First-principles data

HSE06 run on In4Zn3AgBa2 in P-4m2 finished: density of states within about 0.4 eV of the Fermi level = 0.458 states/eV per atom
r2SCAN+SOC run on ordered Ag3In0.5Al0.5 in R-3, neutral v_In defect, 32 atoms per supercell finished: density of states within about 0.4 eV of the Fermi level = 0.294 states/eV per atom
r²SCAN run on Ta3HfC4 in Cmmm, neutral v_C defect (next to 1 Hf and 5 Ta), 32 atoms per supercell, pure elements as reference finished: defect formation energy = 0.83 eV
r²SCAN run on AuAsTe in Pnma (remark: doubtful: it includes the strain energy of another functional's geometry) finished: energy of formation = 0.01 eV per atom
r²SCAN run on ZrCuGa in F-43m finished: lattice constant a = 5.956 Å
r²SCAN run on trithorium tetraphosphide (Th3P4) in I-43d, Se_P defect, 1-in-16 replacement finished: lattice constant a = 8.686 Å, mean distance from the doped site to its 9 nearest neighbours = 3.143 Å, change in volume per atom = 0.399 %
LAK run on Mg2Pb3S4Se in R-3m, (11-20) surface, 4.0 Å film finished: ionization potential = 5.50 eV
r²SCAN run on Pd2Mo in R-3m finished: volume = 15.1 Å³ per atom